First-principles data

Formula, Space group, Functional, Computed smallest direct gap [eV]
HfRuI6, P-31m, HSE06+D3, 2.635